DFT results

first intermediate in the aqueous cleavage of the Si-O bond of Si(OSiH3)F2-OSiH3 (a cluster model of SiO2) by H3PO4 with H3O⁺, 3 further explicit waters, etchant at 1 mol/L, its parts already together, associative path; at this point: adduct by ωB97M-V/SMD//B3LYP-D4 → Wiberg bond order between the central Si and the leaving O 0.67, net atomic charge of the silicon centre from intrinsic atomic orbitals 1.96 e, IAO-derived partial atomic charge on the O being displaced -1.00 e
second transition state in the aqueous cleavage of the Si-O bond of Si(OH)F2-OSiH3 (a cluster model of SiO2) by water (helped by H2PO4⁻), 3 further explicit waters, etchant at 1 mol/L, associative path; at this point: H transfer by ωB97M-V/SMD//B3LYP-D4 → Wiberg bond order between the central Si and the leaving O 0.65, net atomic charge of the silicon centre from intrinsic atomic orbitals 1.97 e, IAO-derived partial atomic charge on the O being displaced -1.01 e
intermediate in the aqueous cleavage of the Si-O bond of Si(CH3)2-O in the ring Si(CH3)2O(SiH2O)2 (a cluster model of a low-k organosilicate) by F⁻, 3 further explicit waters, etchant at 1 mol/L, associative path; at this point: adduct by ωB97M-V/SMD//B3LYP-D4 → Wiberg bond order between the central Si and the leaving O 0.68, net atomic charge of the silicon centre from intrinsic atomic orbitals 1.67 e, IAO-derived partial atomic charge on the O being displaced -1.00 e, WBI of the newly formed Si–F bond 0.28
second transition state in the aqueous cleavage of the Si-O bond of Si(CH3)2(OH)-OSiH3 (a cluster model of a low-k organosilicate) by water, 3 further explicit waters, in pure water, associative path; at this point: Si-O breaks and 2 H transfers by ωB97M-V/SMD//B3LYP-D4 → Wiberg bond order between the central Si and the leaving O 0.37, net atomic charge of the silicon centre from intrinsic atomic orbitals 1.65 e, IAO-derived partial atomic charge on the O being displaced -1.01 e